DFT results

r²SCAN predicts that a Ga atom (neighbours O at 1.81, 1.84 and 1.85 Å; nearest metal Ga at 3.03 Å; 1.92 Å from the defect) at an O vacancy (charge +1; the missing O was bonded to 2 Ga and 1 Zn; nearest metals Ga at 1.9 Å, Ga at 1.9 Å, Ga at 3.5 Å, Ga at 3.6 Å and Zn at 3.6 Å) in Ga-Zn-O in the amorphous phase (Ga:Zn at. ratio 1:1) (remark: not checked against measurements; a learned potential made the glass; the structure isn't a minimum in HSE06; this method's Ga and In couplings were 30 to 70% too small in two measured radicals; the isotropic part lacks core polarization; this form is never the stable one in HSE06) has a ⁶⁹Ga isotropic hyperfine coupling constant of 574 MHz, a smallest-magnitude principal value of the ⁶⁹Ga hyperfine tensor of 534 MHz, a ⁶⁹Ga hyperfine coupling Ayy (intermediate-magnitude principal value) of 540 MHz and a principal ⁶⁹Ga hyperfine coupling constant of largest magnitude of 650 MHz.

PBEsol gives tetragonal (P42/nmc) HfO2 with Si on 6.25% of the cation sites (clamped to the polar phase's (111) plane at +2% biaxial strain, in its own lowest orientation, one quasi-random Hf30Si2O64 cell) (remark: the same calculation in r2SCAN+rVV10 missed its lab check; the polar phase is strongly distorted; the tetragonal cell is distorted, and is tetragonal only on average) an energy relative to the polar orthorhombic Pca2_1 film of -21.8 meV per formula unit.

PBE0-D3(BJ)//ωB97X-D3(BJ) predicts that the removal of OH from gaseous Ni(OH)2 to leave Ni(OH) (remark: not checked against measurements) has a D_0 of 4.03 eV.

PBEsol ΔSCF on r²SCAN+rVV10 geometries gives a C atom (in C2H6Si; bonded to 3 H and Si; one of 2 alike) of reacted SiMe3Cl (split into C2H6Si (on Ru), CH3 (on Ru) and Cl (on Al and Ru)) on pristine RuAl (110) facet (coverage 1.00 per nm²) (remark: not checked against measurements; other products may be lower) a ΔBE(C 1s) vs. C bonded to 3 H and Si in Me3SiCl(g) after adding Φ of the adsorbate-free surface of -1.85 eV.

rev-vdW-DF2//PBE0-D3(BJ) gives the gas-phase reaction SiH3CH2CHCH2 → CH2CHCH2 + SiH3 a ΔH_rxn at 298 K of 278.7 kJ mol⁻¹.

HSE06 on r²SCAN geometries gives Ge on C's site at the coherent twin boundary on (111) in C (space group Fd-3m) (charge 0) (remark: not checked against measurements) an E_seg at the site nearest the fault plane, negative for binding of -0.303 eV.

PBEsol on rescaled r²SCAN geometries gives a free-standing 0.84 nm thick (001) film of NiSi (space group Pnma) (12 atomic layers, both faces Si-terminated and cut 0.59 Å above the next Ni layer, with 5.9 H atoms/nm² adsorbed in an ordered layer on the top face, 300 K, current along [010]) (remark: not checked against measurements) a Sharvin conductance per unit width of 5.79 G₀/nm, a ballistic conductance normalised to cross-sectional area of 0.538 ×10¹⁵ S/m², a specific ballistic conductance (G/A) divided by its bulk value of 0.933 and a conductivity relative to bulk at the same constant relaxation time of 0.701.

r²SCAN + a Boltzmann size-effect model predicts that AlCV2 MAX phase ((0001) top surface, current along [11-20], single crystal with fully diffuse surfaces) (remark: not checked against measurements; its bulk resistivity comes from a calculation that missed its lab check) has a resistivity of a 5 nm wide square wire at 295 K of 26.9 μΩ-cm, a resistivity of a 10 nm wide square wire at 295 K of 20.4 μΩ-cm and a resistivity of a 20 nm wide square wire at 295 K of 17.0 μΩ-cm.

r²SCAN-D4//ωB97X-D3(BJ) predicts that the gas-phase dissociative electron attachment e⁻ + nBuSH → CH3CH2CH2CH2S + H⁻ (parent molecule: 1-butanethiol) (remark: not checked against measurements) has a 0 K thermochemical limit for the reaction of 2.87 eV.

rev-vdW-DF2//r²SCAN+rVV10 predicts that the reaction HI(g) → I(surface) + 1/2 H2(g) on I-adsorbed Cu(111) (θ = 4.6 I/nm², initially adsorbate-free surface) (0.66 nm² cell) (remark: r2SCAN+rVV10 missed its lab check) has a cumulative average reaction energy up to this coverage, starting from zero of -1.72 eV.

r²SCAN gives an O atom (bonded to 2 In and 1 Ga; to 3 In and 1 Ga without the defect; 3.63 Å from the defect) at an O vacancy holding one H (charge +1; as H on metal; the missing O was bonded to 2 In and 1 Ga; nearest metals Ga at 1.9 Å, In at 2.2 Å, In at 2.4 Å, Ga at 3.0 Å and Ga at 3.4 Å) in In-Ga-O in the amorphous phase (In:Ga at. ratio 1:2) (remark: not checked against measurements; a learned potential made the glass; without the cell's charged background, about 0.2 eV higher per unit of positive charge; with the core hole its sign may differ) an O 1s BE shift (initial state only) vs. mean O BE of the defect-free film of -0.85 eV and an initial-state O 1s core-level shift (CLS) from the same atom's binding energy in the pristine structure of -0.47 eV.

r²SCAN gives an O atom (bonded to 1 Ga and 3 Zn; 2.77 Å from the defect) at interstitial H (charge +1; as a hydroxyl; nearest metals Zn at 2.2 Å, Zn at 2.4 Å, Zn at 2.5 Å, Ga at 2.7 Å and Zn at 2.9 Å) in Ga-Zn-O in the amorphous phase (Ga:Zn at. ratio 2:1) (remark: not checked against measurements; a learned potential made the glass; without the cell's charged background, about 0.2 eV higher per unit of positive charge; with the core hole its sign may differ) an O 1s BE shift (initial state only) vs. mean O BE of the defect-free film of 0.14 eV and an initial-state O 1s core-level shift (CLS) from the same atom's binding energy in the pristine structure of 0.43 eV.

HSE06 on r²SCAN geometries predicts that an O atom (bonded to 1 In and 3 Zn; 2.81 Å from the defect) at interstitial H (charge -1; as a hydroxyl; nearest metals Zn at 2.3 Å, Zn at 2.3 Å, Zn at 2.4 Å, Zn at 2.5 Å and Zn at 2.7 Å) in In-Zn-O in the amorphous phase (In:Zn at. ratio 1:3) (remark: such values missed their lab check; a learned potential made the glass; it may ionize in a larger cell; metals trap two of the electrons, and in HSE06 such forms are almost never as stable as charge +1; includes a lasting rearrangement of the glass; the sign means little, as η is near 1) has a C_Q (e²qQ/h) of ¹⁷O of -2.93 MHz.

rev-vdW-DF2 predicts that breakdown of CHNH2 already adsorbed on rhodium (111) into NH2* and CH* has a C-N bond length in the transition state (breaking bond) of 2.11 angstrom, a magnitude of the TS imaginary frequency with the slab atoms held fixed of 483 1/cm, a Bader charge on the adsorbate in the transition state (net) of -0.34 e and a ZPE correction to the forward barrier of -0.12 eV.

HSE06 predicts that N on Al's site in wurtzite AlN (space group P63mc) (net spin 0 μB at charge 0 and 1 μB at charge -1, in a metastable form at charge -1) (remark: a lower electronic state was found; such values missed their lab check) has a full width at half maximum of the emission band at 0 K for hole capture at charge -1 of 0.43 eV.

r²SCAN ΔSCF gives the B–vacancy complex (B_{Ga}–Vac_{Ga}) in zinc-blende AsGa (space group F-43m) (charge -3, atom: As with 1 B at 2.13 Å and 2 Ga at 2.45 to 2.46 Å, 2.1 Å from the defect) (remark: such values missed their lab check; one k-point can split like atoms by about 0.3 eV) a ΔEB(As 3d) relative to the perfect crystal of -1.21 eV, an As 3d BE shift due to initial-state effects, relative to the perfect lattice of -1.22 eV and a screening contribution to the As 3d binding-energy shift with respect to the pristine crystal of 0.01 eV.